First-principles data

We ran GLLB-SC on sinoite (Si₂N₂O) (-1.2% axial strain in the [100] direction) and found that its electron effective mass is 0.48 electron masses. When La4LuSc3O12 in P-1 (+2% uniaxial strain along [001]) is calculated with r2SCAN, the electron effective mass is 1.49 electron masses. When MgHgZn₄S₆ in R3m, #160 is calculated with PBEsol, the electron effective mass is 0.16 electron masses. When CdLaScO₄ in I4mm, #107 is calculated with PBEsol, the electron effective mass is 0.68 electron masses. We ran PBE on Li₂BiAsCl₁₂ in P1̄, #2 and found that its electron effective mass is 1.27 electron masses. When Sb₂Se₃ in Pnma, #62 ((100)-plane biaxial strain: -2%) is calculated with LDA (remark: doubtful), the electron effective mass is 0.27 electron masses. As measured, unstrained Sb2Se3 (Pnma) has an electron mass of 2.2 m_e. We ran r2SCAN on Cu4WO4 in I4/mmm (remark: doubtful) and found that its electron effective mass is 2.35 electron masses. When LuYGa2O6 in P4/mmm is calculated with PBEsol, the electron effective mass is 0.48 electron masses.